Calculated properties

Within HSE, a Si atom occupying an As lattice site (Si_As) (7-fold site) in CaAs₂ (Pnma, no. 62) (substitution level 1/16) (remark: doubtful) is found to have a total magnetic moment per cell of 0.000 μB and a largest atomic spin magnetic moment of 0.000 μB. Ca₅Ag (P4/mmm, no. 123) was studied in PET-OMAD-S (machine-learned potential), where its volume per atom equals 34.9 Å^3/atom. La₂Pd₃Zn₄Al (P-4m2, no. 115) was studied in r²SCAN, where its cell parameter a equals 4.138 Å and its unit cell dimension c equals 11.34 Å. Within r2SCAN+rVV10, Lu₃Te₂SeH₃ (R32, no. 155) is found to have a mh* (harmonic average over directions) of 0.195 m_0. Within TM, Cr₄Fe(100) surface (C2/m, no. 12) (11.5 Å thick film) is found to have a magnetic moment per atom of 0.56 μB per atom. Within r2SCAN+rVV10, a sheet of Sb6S4Se2Te3 (Cm) (1 layer) is found to have a mh* (harmonic average over directions) of 0.351 m_0. Within PET-MAD-S 1.6 (machine-learned potential), a neutral Ta self-interstitial (Taᵢ) in TaBSe (R-3m, no. 166) (pure-element reservoirs, 24-atom supercell) (remark: doubtful: it includes the strain energy of another functional's geometry) is found to have a formation enthalpy of 3.04 eV. Sr₂CuWO₆(100) surface (I4/m, no. 87) (8.0 Å thick film) was studied in HSE, where its largest atomic spin magnetic moment equals 0.737 μB. Within DFT-LDA, ordered Ta₀.₅Nb₀.₅W₀.₅Mo₀.₅ (P4mm, no. 99) is found to have a density of states within about 0.2 eV of the Fermi energy of 0.621 states/eV per atom and an average vF of 7.141 10⁵ m/s. Within HISS, ordered Cd₀.₂₅Zn₀.₇₅Se₀.₇₅Te₀.₂₅(11-20) surface (P3m1, no. 156) (4.1 Å thick film) is found to have a calculated direct band gap of 3.823 eV. CoPtCu₄Al (Pm, no. 6) was studied in MACE-MPA-0 (machine-learned potential), where its bulk modulus B0 equals 146 GPa. Within GGA-PBEsol, HfMn₄In (F-43m, no. 216) is found to have a density of states within about 0.4 eV of the Fermi energy of 1.267 states/eV per atom, a spin polarization around the Fermi energy of 26.11 % and a largest atomic spin magnetic moment of 0.506 μB. Within GGA-PBEsol, Cs₂CeCl₆(111) surface (Fm-3m, no. 225) (18.3 Å thick film) is found to have an ionisation energy of 7.01 eV. The (001) surface of SnS (P4/nmm) (11.5 Å film) was studied in HSE, where its conduction band minimum below the vacuum level equals 3.19 eV. Experimentally, SnS (Pnma) has an electron affinity of 3.65 eV (single crystal, 300 K, XPS and IPES). Within r²SCAN, a N atom occupying a Se lattice site (N_Se) in NaCl-type SnSe (substitution level 1/16) (remark: doubtful: the cells may differ in a second way, such as a distortion that only some of them made, so their differences needn't come from the stated change) is found to have an energy of substitution of 1.99 eV. Within r²SCAN, RuSn₄ (Ccce, no. 68) (remark: doubtful: this method may have relaxed the cell to another structure than the given one) is found to have a volume per atom of 24.1 Å^3/atom. TiCu₂Al₄(11-20) surface (R3m, no. 160) (4.2 Å thick film) was studied in r²SCAN, where its mean NN distance equals 2.569 Å, its vertical distance between the film's topmost and bottommost nuclei equals 2.854 Å and its smallest interatomic separation equals 2.348 Å. A neutral Al vacancy (V_Al) (site 3 of 3) in TiRh₄Al₃ (P4/mmm, no. 123) (pure-element reservoirs, 32-atom supercell) was studied in PET-OMat-S (machine-learned potential), where its formation enthalpy equals 2.27 eV. ZrNb₄TaGe₄ (P4/m, no. 83) was studied in MS-PBEl (remark: doubtful: it includes the strain energy of another functional's geometry), where its mixing enthalpy with respect to P4/m Zr₅TaGe₄ and P4/m Nb₅TaGe₄ equals 11.05 meV atom⁻¹. Within r2SCAN+SOC, the (110) surface of Ba3Zn4Ge2 (C2/m) (12.4 Å film) (remark: doubtful: it includes the strain energy of another functional's geometry) is found to have an E_surf of 0.79 J/m^2. BaCuGa₂ (Cmcm, no. 63) was studied in SOGGA (remark: doubtful: it includes the strain energy of another functional's geometry), where its formation enthalpy equals -0.37 eV/atom. A neutral Al-on-Cr antisite in CrCuAl2 (P4/mmm) (32-atom cell, from the pure elements) was studied in MS-B86bl (remark: doubtful: it includes the strain energy of another functional's geometry), where its formation enthalpy equals 0.94 eV. Nb₅Cu(110) surface (P4/mmm, no. 123) (7.0 Å thick film) was studied in r2SCAN+SOC, where its calculated energy band gap equals 0.00 eV. Within DFT-LDA, ordered Rb₀.₅K₀.₅C(010) surface (Pnma, no. 62) (14.3 Å thick film) is found to have a conduction band minimum below the vacuum level of 1.05 eV.